Computed values

Bis(cyclopentadienyl)dimethylhafnium adsorbed on a full inhibitor layer of acetylacetone (enol) (bound by Hacac → C5H7O2* + ½ H2; 2.7 per nm²), less one molecule per cell, on clean W(110) surface (1.48 nm² cell) was studied in r2SCAN+rVV10 (remark: not checked against measurements), where its molecular adsorption energy (negative if bound) equals -1.90 eV. Within ωB97M-V//r2SCAN+rVV10, Mo(CO)6 adsorbed on a full inhibitor layer of trichloro(propyl)silane (bound by Si(nPr)Cl3 + H* → SiC3H7Cl2* + HCl; 2.7 per nm²), less one molecule per cell, on amorphous Al2O3 with 7.2 OH per nm² (1.11 nm² cell) (remark: not checked against measurements; one patch of a glass that a learned potential made; the slab has a lower form) is found to have a molecular adsorption energy (negative if bound) of -0.90 eV. WF6 adsorbed on a full inhibitor layer of acetic acid (bound by AcOH + OH* → C2H3O2* + H2O; 3.4 per nm²) on amorphous SiO2 surface with an OH density of 4.1 nm⁻² (1.45 nm² cell) was studied in HSE06-D3(BJ)//r2SCAN+rVV10 (remark: not checked against measurements; one patch of a glass that a learned potential made; the slab has a lower form), where its molecular adsorption energy (negative if bound) equals -0.46 eV. Within rev-vdW-DF2//r2SCAN+rVV10, isopropoxodimethylaluminium adsorbed on a full inhibitor layer of acetylacetone (enol) (bound by Hacac → C5H7O2* + ½ H2; 2.5 per nm²) on clean Ru(0001) surface (1.57 nm² cell) (remark: not checked against measurements) is found to have a molecular adsorption energy (negative if bound) of -1.22 eV. Within HSE06-D3(BJ)//r2SCAN+rVV10, (dimethylamino)trimethylsilane adsorbed on hydroxylated wurtzite ZnO(0001), with 5.6 bridging OH per nm² (1.08 nm² cell) (remark: not checked against measurements; includes a rearrangement of the surface; the polar slab has an unscreened field) is found to have a molecular adsorption energy (negative if bound) of -0.93 eV. Bis(ethylcyclopentadienyl)ruthenium adsorbed on a full inhibitor layer of acetic acid (bound by AcOH → C2H3O2* + ½ H2; 5.6 per nm²), less one molecule per cell, on bare (100) face of TiN (1.78 nm² cell) was studied in r2SCAN+rVV10 (remark: not checked against measurements; its electronic state is in doubt), where its molecular adsorption energy (negative if bound) equals -1.34 eV. Trimethylaluminium adsorbed on Cu2O(100) with 5.6 bridging OH per nm² (a model of copper's native oxide) (1.43 nm² cell) was studied in optB88-vdW//r2SCAN+rVV10 (remark: not checked against measurements), where its molecular adsorption energy (negative if bound) equals -1.31 eV. Within HSE06-D3(BJ)//r2SCAN+rVV10, N,N-dimethylaniline adsorbed on amorphous HfO2 with 6.7 OH per nm² (1.19 nm² cell) (remark: not checked against measurements; one patch of a glass that a learned potential made) is found to have a molecular adsorption energy (negative if bound) of -1.33 eV.